Calculated properties

Task: estimate the r²SCAN result for tetragonal Ba-In-Ga-Al compound Ba2InGa4Al3 (No. 115).
Answer: closest Ga–Al contact distance 2.62 angstrom, closest In–Ga contact distance 2.78 angstrom and closest Ba–Ga contact distance 3.51 angstrom

Q: What does r2SCAN+rVV10 give for monoclinic K2PrNdSe4 (potassium praseodymium neodymium selenide) (No. 10)?
A: The closest Nd–Se contact distance is 2.97 angstrom, the closest Pr–Se contact distance is 2.99 angstrom and the closest K–Se contact distance is 3.29 angstrom.

Task: estimate the r2SCAN+U+rVV10 result for CuOs2F12 (P-1).
Answer: closest Os–F contact distance 1.84 angstrom and closest Cu–F contact distance 1.91 angstrom

Task: estimate the r²SCAN result for trigonal CaIn2Ge2 (calcium indium germanide) (No. 164).
Answer: closest In–Ge contact distance 2.71 angstrom and closest Ca–Ge contact distance 3.11 angstrom

Task: estimate the r²SCAN result for Ca4Cu5P6 (Cmcm).
Answer: smallest phosphorus–phosphorus separation d_min 2.22 angstrom, closest Cu–P contact distance 2.26 angstrom and closest Ca–P contact distance 2.86 angstrom

Q: What does r²SCAN give for rhombohedral Mn3Sb2 (manganese antimonide) (No. 166)?
A: The closest Mn–Sb contact distance is 2.78 angstrom.

Q: What does r²SCAN give for tetragonal Ag1 As1 Sb2 (No. 99)?
A: The closest Sb–As contact distance is 2.65 angstrom and the closest Ag–Sb contact distance is 2.89 angstrom.

Q: What does r2SCAN+U give for Y2MgVO6 (R-3)?
A: The closest V–O contact distance is 1.92 angstrom, the closest Mg–O contact distance is 2.03 angstrom and the closest Y–O contact distance is 2.22 angstrom.

Q: What does r2SCAN+rVV10 give for monoclinic Cl2 Cs2 I4 Pa1 (No. 12)?
A: The closest Pa–Cl contact distance is 2.60 angstrom, the closest Pa–I contact distance is 3.05 angstrom and the closest Cs–Cl contact distance is 3.54 angstrom.

Task: estimate the r²SCAN result for tetragonal Ti-Cr-Pd compound Ti4CrPd3 (No. 123).
Answer: closest Ti–Cr contact distance 2.60 angstrom and closest Ti–Pd contact distance 2.73 angstrom

Q: What does r2SCAN+rVV10 give for monoclinic C15H17NO5S2 (No. 4)?
A: The closest H–O contact distance is 0.98 angstrom, the closest H–N contact distance is 1.02 angstrom, the closest C–H contact distance is 1.08 angstrom, the closest C–O contact distance is 1.22 angstrom, the smallest carbon–carbon separation d_min is 1.36 angstrom and the closest O–S contact distance is 1.50 angstrom.

Q: What does r²SCAN give for orthorhombic VNiSb2 (vanadium nickel antimonide) (No. 62)?
A: The closest Ni–Sb contact distance is 2.52 angstrom and the closest V–Sb contact distance is 2.77 angstrom.

Task: estimate the r²SCAN result for hexagonal La-Pd-Zn compound La6PdZn2 (No. 189).
Answer: closest La–Pd contact distance 2.99 angstrom and closest La–Zn contact distance 3.31 angstrom

Task: estimate the r²SCAN result for HfZr2NiRh2In3 (Amm2).
Answer: closest Ni–In contact distance 2.58 angstrom, closest Rh–In contact distance 2.81 angstrom, closest Hf–Rh contact distance 2.82 angstrom and closest Zr–Rh contact distance 2.84 angstrom

Q: What does r²SCAN give for Sr2PuZrN4 (P2/m)?
A: The closest Zr–N contact distance is 2.28 angstrom, the closest Pu–N contact distance is 2.36 angstrom and the closest Sr–N contact distance is 2.64 angstrom.

Task: estimate the r²SCAN result for tetragonal Cu2ZnSnS4 (copper zinc tin sulfide) (No. 111).
Answer: closest Cu–S contact distance 2.30 angstrom, closest Zn–S contact distance 2.35 angstrom and closest Sn–S contact distance 2.44 angstrom